BEEF-vdW run on Cd₄Zn₂S₅Se (P3m1), V_Cd (q = 0) center (site 2 of 4), 36-atom cell, chemical potentials of the pure elements finished: defect formation energy = 3.7 eV
optB88-vdW run on ordered W₀.₅Mo₀.₅S₂ (Cmm2), two-dimensional crystal, N = 2 layers finished: ionization potential (IP) = 5.6 eV
r²SCAN+D3(BJ) run on Li₂UBr₆ (P3̄1c), two-dimensional crystal, 1 monolayer (remark: not the ground state) finished: ionization potential (IP) = 6.3 eV
SevenNet-0 (machine-learned potential) run on Cd4Hf3SnO12 (P-1) finished: shear modulus (VRH average) = 71.30 GPa, Hill Young's modulus EH = 187.4 GPa, maximum zone-centre phonon frequency ω_max of the modelled cell = 734.5 1/cm, ΔE_mix vs. Pnma CdSnO₃ and Pnma CdHfO₃ = -4.525 meV atom⁻¹, Hill-averaged Poisson ratio = 0.314, longitudinal sound velocity vl (polycrystalline) = 5.577 km s⁻¹
DFT (PBEsol) run on tavorite FeSO₄F (C2/c), Ni_Fe center, 1 of 4 replaced (remark: not the ground state) finished: largest atomic spin magnetic moment = 3.931 Bohr magnetons
HSE06 hybrid DFT run on Ga3Al5As8 (Cm), neutral As-on-Ga antisite (site 2 of 2), 64-atom cell (remark: doubtful) finished: theoretical widest band gap in the vicinity of the Fermi level = 0.847 eV
r2SCAN meta-GGA run on FePd₃Au (C2/c) finished: net magnetic moment μ = 0.8 μB per atom
r2SCAN meta-GGA run on Sr₂TeI₂ (P3̄m1), Sb_Te center, 1 of 7 replaced (remark: doubtful: it includes the strain energy of another functional's geometry) finished: substitution energy E_sub = 2.8 eV